wurtzite GaN with Yb on 16.7% of the cation sites, stress-free, one quasi-random Ga40Yb8N48 cell
functional: PBEsol
remark: not checked against measurements
static dielectric constant in the c-plane, strain-clamped: 10.72
ε_33^S (static): 12.54

wurtzite GaN with Sc on 41.7% of the cation sites, with the dopants filling whole columns along c, stress-free, Ga28Sc20N48 cell
functional: LDA
remark: not checked against measurements
static dielectric constant in the c-plane, strain-clamped: 11.24
ε_33^S (static): 13.89

wurtzite Zn0.67Mg0.33O in which Li replaces 8.33% of the cations and 4.17% of the O sites are left vacant for charge compensation, zero pressure, one Zn28Mg16Li4O46 SQS
functional: r²SCAN+rVV10
remark: not checked against measurements
static dielectric constant in the c-plane, strain-clamped: 7.04
ε_33^S (static): 8.13

wurtzite-structure GaN with 8.33% of its cation sites occupied by B, (0001) thin film under -1% biaxial strain, one quasirandom Ga44B4N48 supercell
functional: r2SCAN
remark: not checked against measurements
static dielectric constant in the c-plane, strain-clamped: 9.49
ε_33^S (static): 11.03

wurtzite Al0.67Sc0.33N with In on 8.33% of the cation sites, stress-free, one quasi-random Al28Sc16In4N48 cell
functional: r²SCAN+rVV10
static dielectric constant in the c-plane, strain-clamped: 9.71
ε_33^S (static): 13.00

wurtzite-structure GaN with 16.7% of its cation sites occupied by In, (0001) thin film under +1% biaxial strain, one quasirandom Ga40In8N48 supercell
functional: PBEsol
remark: not checked against measurements
static dielectric constant in the c-plane, strain-clamped: 11.13
ε_33^S (static): 12.15

wurtzite-structure ZnO with 66.7% of its cation sites occupied by Mg, (0001) thin film under +1% biaxial strain, one quasirandom Mg32Zn16O48 supercell
functional: r2SCAN
remark: not checked against measurements
static dielectric constant in the c-plane, strain-clamped: 6.31
ε_33^S (static): 7.77

wurtzite-structure GaN with 25% of its cation sites occupied by La, zero pressure, one Ga36La12N48 SQS
functional: r2SCAN
remark: not checked against measurements
static dielectric constant in the c-plane, strain-clamped: 14.74
ε_33^S (static): 17.23

wurtzite-structure GaN with 16.7% of its cation sites occupied by Sc, (0001) thin film under -3% biaxial strain, one quasirandom Ga40Sc8N48 supercell
functional: r²SCAN+rVV10
remark: not checked against measurements
static dielectric constant in the c-plane, strain-clamped: 9.59
ε_33^S (static): 10.90

wurtzite-structure AlN with 8.33% of its cation sites occupied by La, (0001) thin film under 0% biaxial strain, one quasirandom Al44La4N48 supercell
functional: r2SCAN
remark: not checked against measurements
static dielectric constant in the c-plane, strain-clamped: 9.46
ε_33^S (static): 11.35

wurtzite GaN with Zn on 8.33% of the cation sites and Si on 8.33% of the cation sites, (0001) film at 0% biaxial strain, one quasi-random Ga40Zn4Si4N48 cell
functional: LDA
remark: not checked against measurements
static dielectric constant in the c-plane, strain-clamped: 9.99
ε_33^S (static): 11.09

wurtzite-structure GaN with 58.3% of its cation sites occupied by Sc, zero pressure, one Sc28Ga20N48 SQS
functional: r²SCAN+rVV10
remark: not checked against measurements
static dielectric constant in the c-plane, strain-clamped: 11.48
ε_33^S (static): 20.66

Ca and Zr co-doped wurtzite AlN (16.7% and 16.7% of cation sites, respectively), (0001) thin film under -3% biaxial strain, one quasirandom Al32Ca8Zr8N48 supercell
functional: r2SCAN
remark: not checked against measurements
static dielectric constant in the c-plane, strain-clamped: 10.22
ε_33^S (static): 12.05

wurtzite GaN with Nd on 25% of the cation sites, stress-free, one quasi-random Ga36Nd12N48 cell
functional: PBEsol
remark: not checked against measurements
static dielectric constant in the c-plane, strain-clamped: 13.19
ε_33^S (static): 15.69

wurtzite AlN with Mg on 8.33% of the cation sites and Zr on 8.33% of the cation sites, (0001) film at +1% biaxial strain, one quasi-random Al40Mg4Zr4N48 cell
functional: r2SCAN
remark: not checked against measurements
static dielectric constant in the c-plane, strain-clamped: 8.78
ε_33^S (static): 11.52

Ca and Hf co-doped wurtzite GaN (8.33% and 8.33% of cation sites, respectively), (0001) thin film under -2% biaxial strain, one quasirandom Ga40Ca4Hf4N48 supercell
functional: r2SCAN
remark: not checked against measurements
static dielectric constant in the c-plane, strain-clamped: 9.92
ε_33^S (static): 11.96

wurtzite GaN with Mg on 8.33% of the cation sites and Ti on 8.33% of the cation sites, (0001) film at 0% biaxial strain, one quasi-random Ga40Mg4Ti4N48 cell
functional: r2SCAN
remark: not checked against measurements
static dielectric constant in the c-plane, strain-clamped: 10.28
ε_33^S (static): 11.97

Zn and Zr co-doped wurtzite Al0.75Sc0.25N (8.33% and 8.33% of cation sites, respectively), zero pressure, one Al28Sc12Zr4Zn4N48 SQS
functional: PBEsol
static dielectric constant in the c-plane, strain-clamped: 10.65
ε_33^S (static): 15.59

wurtzite AlN with Be on 2.08% of the cation sites and O on 2.08% of the anion sites, stress-free, one quasi-random Al47BeN47O cell
functional: r²SCAN+rVV10
static dielectric constant in the c-plane, strain-clamped: 7.77
ε_33^S (static): 9.12

wurtzite AlN with Ca on 8.33% of the cation sites and Ti on 8.33% of the cation sites, (0001) film at +1% biaxial strain, one quasi-random Al40Ca4Ti4N48 cell
functional: PBEsol
remark: not checked against measurements
static dielectric constant in the c-plane, strain-clamped: 9.78
ε_33^S (static): 12.50

Sr and Hf co-doped wurtzite GaN (12.5% and 12.5% of cation sites, respectively), zero pressure, one Ga36Sr6Hf6N48 SQS
functional: r2SCAN
remark: not checked against measurements
static dielectric constant in the c-plane, strain-clamped: 11.53
ε_33^S (static): 13.00

Mg and Hf co-doped wurtzite AlN (16.7% and 16.7% of cation sites, respectively), (0001) thin film under -3% biaxial strain, one quasirandom Al32Mg8Hf8N48 supercell
functional: PBEsol
remark: not checked against measurements
static dielectric constant in the c-plane, strain-clamped: 9.32
ε_33^S (static): 11.31

wurtzite Al0.67Sc0.33N with Mg on 2.08% of the cation sites and Hf on 2.08% of the cation sites, stress-free, one quasi-random Al30Sc16HfMgN48 cell
functional: r²SCAN+rVV10
static dielectric constant in the c-plane, strain-clamped: 9.50
ε_33^S (static): 13.39

wurtzite-type AlN doped with magnesium on 2.08% of the cation sites and oxygen on 2.08% of the anion sites, zero pressure, one Al47MgN47O SQS
functional: r2SCAN
static dielectric constant in the c-plane, strain-clamped: 7.75
ε_33^S (static): 9.20

wurtzite-structure ZnO with 16.7% of its cation sites occupied by Mg, (0001) thin film under -3% biaxial strain, one quasirandom Zn40Mg8O48 supercell
functional: r²SCAN+rVV10
remark: not checked against measurements
static dielectric constant in the c-plane, strain-clamped: 7.62
ε_33^S (static): 8.17

wurtzite-structure AlN with 33.3% of its cation sites occupied by Sc, (0001) thin film under +3% biaxial strain, one quasirandom Al32Sc16N48 supercell
functional: LDA
remark: not checked against measurements
static dielectric constant in the c-plane, strain-clamped: 10.22
ε_33^S (static): 18.62

wurtzite-structure AlN with 8.33% of its cation sites occupied by In, (0001) thin film under -2% biaxial strain, one quasirandom Al44In4N48 supercell
functional: PBEsol
remark: not checked against measurements
static dielectric constant in the c-plane, strain-clamped: 8.28
ε_33^S (static): 9.72

wurtzite-structure AlN with 33.3% of its cation sites occupied by Lu, (0001) thin film under +1% biaxial strain, one quasirandom Al32Lu16N48 supercell
functional: PBEsol
remark: not checked against measurements
static dielectric constant in the c-plane, strain-clamped: 9.97
ε_33^S (static): 13.64

wurtzite-structure AlN with 8.33% of its cation sites occupied by Y, (0001) thin film under -2% biaxial strain, one quasirandom Al44Y4N48 supercell
functional: PBEsol
remark: not checked against measurements
static dielectric constant in the c-plane, strain-clamped: 8.74
ε_33^S (static): 10.42

wurtzite-structure ZnO with 66.7% of its cation sites occupied by Mg, zero pressure, one Mg32Zn16O48 SQS
functional: HSE06
remark: not checked against measurements
static dielectric constant in the c-plane, strain-clamped: 6.13
ε_33^S (static): 7.29

Zn and Zr co-doped wurtzite AlN (16.7% and 16.7% of cation sites, respectively), (0001) thin film under 0% biaxial strain, one quasirandom Al32Zn8Zr8N48 supercell
functional: r2SCAN
remark: not checked against measurements
static dielectric constant in the c-plane, strain-clamped: 10.10
ε_33^S (static): 13.90

Zn and Hf co-doped wurtzite Al0.75Sc0.25N (8.33% and 8.33% of cation sites, respectively), zero pressure, one Al28Sc12Hf4Zn4N48 SQS
functional: r²SCAN+rVV10
static dielectric constant in the c-plane, strain-clamped: 9.80
ε_33^S (static): 13.87